Calculated properties

| Formula | Symmetry | Functional | Elastic constant C44 [GPa] | Poisson's ratio (Hill average) | Longitudinal speed of sound in a polycrystal [km/s] | Transverse speed of sound in a polycrystal [km/s] | Elastic Debye temperature [K] |
|---|---|---|---|---|---|---|---|
| rhombohedral NaSrP | R-3m | PET-OMat-S (machine-learned potential) | 17.18 | 0.249 | 4.640 | 2.681 | 284.7 |
| tetragonal BaZn2AgSi | I4mm | PET-OMAD-S (machine-learned potential) | 32.40 | 0.378 | 3.441 | 1.522 | 185.4 |
| tetragonal Cs4TeHI | I4mm | PBEsol | 4.15 | 0.298 | 2.073 | 1.113 | 103.9 |
| tetragonal Cu4TiTe4 | I-42m | PET-OMAD-S (machine-learned potential) | 27.37 | 0.323 | 3.742 | 1.914 | 223.9 |